First-principles data

| compound | symmetry | system | method | remark | result |
|---|---|---|---|---|---|
| magnesium zinc oxide MgZnO2 | Pmc2_1 | phosphorus substituting for magnesium (P_Mg), an ordered alloy, in the growth that favours it most, with chemical potentials relative to the elements of -1.41 eV for P and -2.66 eV for Mg | r²SCAN with HSE06 band edges | the host itself is unstable; the chemical potentials are unsure; an unsure finite-size correction; not checked against measurements | defect formation energy of the +3 charge state for E_F at the valence band edge -6.12 eV; defect formation energy of the +2 charge state for E_F at the valence band edge -2.90 eV; energy of defect formation with the Fermi level at the gap centre -0.32 eV |
| monoclinic arsenic(III) selenide | P2_1/c | carbon substituting for selenium (C_Se), on the 4e site with 2 As neighbours at a mean 2.41 Å, with the pure elements as reservoirs | HSE06 | a lower state may be missing; not checked against measurements | defect formation energy of the +2 charge state for E_F at the valence band edge 2.47 eV |
| zircon (ZrSiO4) | - | nickel interstitial (Ni_i), in the growth that favours it most, with chemical potentials relative to the elements of 0 eV for Ni | r²SCAN with HSE06 band edges | a lower state may be missing; not checked against measurements | defect formation energy of the +2 charge state for E_F at the valence band edge -3.72 eV; defect formation energy of the +1 charge state for E_F at the valence band edge -0.38 eV; defect formation energy of the 0 charge state for E_F at the valence band edge 4.12 eV; defect formation energy of the -1 charge state for E_F at the valence band edge 10.21 eV; defect formation energy of the -2 charge state for E_F at the valence band edge 15.60 eV; energy of defect formation with the Fermi level at the gap centre 2.73 eV |
| zinc-blende ZnS | F-43m | iron substituting for zinc (Fe_Zn), in the growth that favours it most, with chemical potentials relative to the elements of 0 eV for Fe and -0.85 eV for Zn | r²SCAN with HSE06 band edges | not checked against measurements | defect formation energy of the +1 charge state for E_F at the valence band edge -0.82 eV; defect formation energy of the 0 charge state for E_F at the valence band edge 0.25 eV; defect formation energy of the -1 charge state for E_F at the valence band edge 3.13 eV; energy of defect formation with the Fermi level at the gap centre 0.25 eV |
| In4AsP3 | P-43m | nickel interstitial (Ni_i), an ordered alloy, in the growth that favours it most, with chemical potentials relative to the elements of -0.51 eV for Ni | r²SCAN+rVV10 with HSE06 band edges | a lower state may be missing; not checked against measurements | defect formation energy of the +2 charge state for E_F at the valence band edge 1.41 eV; defect formation energy of the +1 charge state for E_F at the valence band edge 1.31 eV; defect formation energy of the 0 charge state for E_F at the valence band edge 1.87 eV; energy of defect formation with the Fermi level at the gap centre 1.87 eV |
| Al4Sb3As | P-43m | niobium substituting for aluminum (Nb_Al), an ordered alloy, in the growth that favours it most, with chemical potentials relative to the elements of -0.81 eV for Nb and -0.37 eV for Al | r²SCAN+rVV10 with HSE06 band edges | not checked against measurements | defect formation energy of the +2 charge state for E_F at the valence band edge 2.25 eV; defect formation energy of the +1 charge state for E_F at the valence band edge 2.21 eV; defect formation energy of the 0 charge state for E_F at the valence band edge 2.54 eV; defect formation energy of the -1 charge state for E_F at the valence band edge 4.02 eV; energy of defect formation with the Fermi level at the gap centre 2.54 eV |
| cadmium telluride | - | iridium substituting for cadmium (Ir_Cd), in the growth that favours it most, with chemical potentials relative to the elements of 0 eV for Ir and -0.52 eV for Cd | r²SCAN+rVV10 with HSE06 band edges | not checked against measurements | defect formation energy of the +3 charge state for E_F at the valence band edge 2.27 eV; defect formation energy of the +2 charge state for E_F at the valence band edge 1.95 eV; defect formation energy of the +1 charge state for E_F at the valence band edge 2.24 eV; defect formation energy of the 0 charge state for E_F at the valence band edge 2.60 eV; defect formation energy of the -1 charge state for E_F at the valence band edge 4.02 eV; energy of defect formation with the Fermi level at the gap centre 2.60 eV |
| gallium aluminum antimonide GaAlSb2 | P-4m2 | tin substituting for aluminum (Sn_Al), an ordered alloy, in the growth that favours it most, with chemical potentials relative to the elements of -0.01 eV for Sn and -0.48 eV for Al | r²SCAN+rVV10 with HSE06 band edges + a hydrogenic model with r²SCAN's band mass | not converged with the cell's size; not checked against measurements | defect formation energy of the 0 charge state for E_F at the valence band edge 0.79 eV |
| silicon carbodiimide nitride | Aea2 | ruthenium substituting for silicon (Ru_Si), with chemical potentials relative to the elements of 0 eV for Ru and -2.98 eV for Si | r²SCAN with HSE06 band edges | the host itself is unstable; the chemical potentials are unsure; not checked against measurements | defect formation energy of the +2 charge state for E_F at the valence band edge 1.68 eV; defect formation energy of the +1 charge state for E_F at the valence band edge 1.86 eV; defect formation energy of the 0 charge state for E_F at the valence band edge 3.38 eV; defect formation energy of the -1 charge state for E_F at the valence band edge 6.31 eV; defect formation energy of the -2 charge state for E_F at the valence band edge 10.80 eV; energy of defect formation with the Fermi level at the gap centre 3.38 eV |
| ferroelectric LiTaO3 | R3c | Sn on Ta's site, in the growth that favours it most, with chemical potentials relative to the elements of -3.41 eV for Sn and -8.51 eV for Ta | r²SCAN with HSE06 band edges | not checked against measurements | defect formation energy of the +1 charge state for E_F at the valence band edge 1.07 eV |
| tetragonal PbTiO3 | P4mm | Ir on Pb's site, in the growth that favours it most, with chemical potentials relative to the elements of 0 eV for Ir and -1.27 eV for Pb | r²SCAN with HSE06 band edges | not checked against measurements | defect formation energy of the +3 charge state for E_F at the valence band edge 0.49 eV; defect formation energy of the +2 charge state for E_F at the valence band edge 0.85 eV; defect formation energy of the +1 charge state for E_F at the valence band edge 1.53 eV; defect formation energy of the 0 charge state for E_F at the valence band edge 2.53 eV; defect formation energy of the -1 charge state for E_F at the valence band edge 3.81 eV; energy of defect formation with the Fermi level at the gap centre 2.28 eV |
| cristobalite-like germanium diselenide | I-42d | platinum substituting for germanium (Pt_Ge), in the growth that favours it most, with chemical potentials relative to the elements of -1.09 eV for Pt and -0.67 eV for Ge | r²SCAN+rVV10 with HSE06 band edges | a lower state may be missing; not checked against measurements | defect formation energy of the +1 charge state for E_F at the valence band edge 1.93 eV; defect formation energy of the 0 charge state for E_F at the valence band edge 2.29 eV |
| cubic boron arsenide | - | silver interstitial (Ag_i), in the growth that favours it most, with chemical potentials relative to the elements of 0 eV for Ag | r²SCAN with HSE06 band edges | a lower state may be missing; not checked against measurements | defect formation energy of the +1 charge state for E_F at the valence band edge 5.58 eV; energy of defect formation with the Fermi level at the gap centre 6.50 eV |
| magnesium cadmium telluride Mg3CdTe4 | P-43m | cobalt substituting for cadmium (Co_Cd), an ordered alloy, in the growth that favours it most, with chemical potentials relative to the elements of 0 eV for Co and -0.72 eV for Cd | r²SCAN+rVV10 with HSE06 band edges | not checked against measurements | defect formation energy of the +1 charge state for E_F at the valence band edge 0.60 eV; defect formation energy of the 0 charge state for E_F at the valence band edge 0.63 eV; defect formation energy of the -1 charge state for E_F at the valence band edge 2.81 eV; energy of defect formation with the Fermi level at the gap centre 0.63 eV |
| Zn4SeS3 | P-43m | aluminum substituting for zinc (Al_Zn), an ordered alloy, in the growth that favours it most, with chemical potentials relative to the elements of -0.28 eV for Al and 0 eV for Zn | r²SCAN with HSE06 band edges | not checked against measurements | defect formation energy of the +1 charge state for E_F at the valence band edge -1.79 eV; defect formation energy of the -1 charge state for E_F at the valence band edge 4.52 eV; energy of defect formation with the Fermi level at the gap centre -0.28 eV |
| HfSiO4 | I41/amd | Sc on Si's site, in the growth that favours it most, with chemical potentials relative to the elements of -8.01 eV for Sc and -7.1 eV for Si | r²SCAN with HSE06 band edges | not converged with the cell's size; not checked against measurements | defect formation energy of the +2 charge state for E_F at the valence band edge 2.09 eV; defect formation energy of the -1 charge state for E_F at the valence band edge 5.54 eV; energy of defect formation with the Fermi level at the gap centre 1.92 eV |
| HfZrO4 | Cmmm | P on O's site, on the 4g site with 1 Hf + 2 Zr neighbours at a mean 2.10 Å, with the pure elements as reservoirs | HSE06 | an unsure finite-size correction; not checked against measurements | defect formation energy of the +7 charge state for E_F at the valence band edge -12.54 eV |
| Zn2SnO4 | P4122 | Zr on Zn's site, on the 4a site with 6 O neighbours at a mean 2.13 Å, in the growth that favours it most, with chemical potentials relative to the elements of -5.63 eV for Zr and -0.48 eV for Zn | r²SCAN with HSE06 band edges | not checked against measurements | defect formation energy of the +2 charge state for E_F at the valence band edge -4.32 eV; energy of defect formation with the Fermi level at the gap centre -1.05 eV |
| magnesia | - | boron substituting for oxygen (B_O), with the pure elements as reservoirs | HSE06 | not checked against measurements | defect formation energy of the +4 charge state for E_F at the valence band edge -1.45 eV |
| Ge4SeS3 | P-1 | boron substituting for germanium (B_Ge), an ordered alloy, on the 2i site with 2 S + 1 Se neighbours at a mean 2.47 Å, in the growth that favours it most, with chemical potentials relative to the elements of -0.38 eV for B and 0 eV for Ge | r²SCAN+rVV10 with HSE06 band edges | a lower state may be missing; not checked against measurements | defect formation energy of the +1 charge state for E_F at the valence band edge 0.65 eV; defect formation energy of the -1 charge state for E_F at the valence band edge 2.77 eV; energy of defect formation with the Fermi level at the gap centre 1.46 eV |
| PZT 50/50 | R3m | palladium substituting for titanium (Pd_Ti), in the growth that favours it most, with chemical potentials relative to the elements of -0.15 eV for Pd and -8.05 eV for Ti | r²SCAN with HSE06 band edges | the defect may not keep this charge in a larger cell; not checked against measurements | defect formation energy of the +2 charge state for E_F at the valence band edge 1.32 eV; defect formation energy of the +1 charge state for E_F at the valence band edge 1.19 eV |
| anosovite-type tantalum(V) nitride | - | strontium substituting for tantalum (Sr_Ta), on the 4c site with 6 N neighbours at a mean 2.08 Å, with chemical potentials relative to the elements of -1.66 eV for Sr and -1.68 eV for Ta | r²SCAN with HSE06 band edges | not converged with the cell's size; not checked against measurements | defect formation energy of the +1 charge state for E_F at the valence band edge 5.00 eV; defect formation energy of the 0 charge state for E_F at the valence band edge 5.36 eV; defect formation energy of the -3 charge state for E_F at the valence band edge 8.62 eV |